DFT results

| Crystal | System | Method | Remark | ²⁹Si isotropic hyperfine coupling constant [MHz] | Axial component b of the ²⁹Si hyperfine tensor (A∥ = a + 2b) [MHz] |
|---|---|---|---|---|---|
| diamond cubic silicon | Ca<sub>i</sub> center, charge +1, spin 1/2, about C3v symmetry, nucleus: Si with 4 Si at 2.35 to 2.36 Å, 5.98 Å from the atom with the most spin, mean of 3 alike | HSE | probably depends on the cell's size; the isotropic part lacks core polarization | -24.7 | -0.35 |